DFT results

Q: What does r²SCAN give for Y10PN (P2/m)?
A: The lowest zone-centre optic mode frequency (negative when imaginary) is 31.20 cm^-1.

Task: estimate the HSE06 result for the Ta-Au compound TaAu (P4/nmm).
Answer: lowest zone-centre optic mode frequency (negative when imaginary) 89.18 cm^-1

Task: estimate the PBEsol result for α-SrSiO3 (C2/c) (+1.6% biaxial strain in the (100) plane, other dimensions held).
Answer: lowest zone-centre optic mode frequency (negative when imaginary) 79.78 cm^-1

Q: What does r²SCAN give for copper tin phosphide (CuSnP2) (I-42d)?
A: The lowest zone-centre optic mode frequency (negative when imaginary) is 91.69 cm^-1.